crystal  system  functional  remark  absolute vacuum-level difference between the two surfaces [eV]
a free-standing (011) film of 8 cation layers cut from monoclinic (P21/c) Hf0.5Zr0.5O2  Hf and Zr in alternate planes, with 3 × (O replaced by 2 F) on each face per 38 Å² cell  LDA on r2SCAN+rVV10 geometries  not checked against measurements  0.00
a free-standing (110) film of 8 cation layers cut from polar orthorhombic (Pca21) HfO2  polar axis c, with 1 × (O added as a peroxide) on each face per 36 Å² cell  LDA on r2SCAN+rVV10 geometries  not checked against measurements  0.00
a free-standing (110) film of 4 cation layers cut from rutile (P42/mnm) GeO2  2×1 cell, with 4 HF taken up on each face per 36 Å² cell  r2SCAN on r2SCAN+rVV10 geometries  not checked against measurements; some molecules are loosely bound and turn easily; sensitive to the arrangement of H  0.01
Pbcn TiO2 (100) slab model (α-PbO2 prototype, 6 cation layers, no substrate)  1 adsorbed HF per face per 27 Å² surface unit cell, indices based on a 4.5 × 5.5 × 4.9 Å unit cell  LDA on r2SCAN+rVV10 geometries  not checked against measurements; sensitive to the arrangement of H  0.01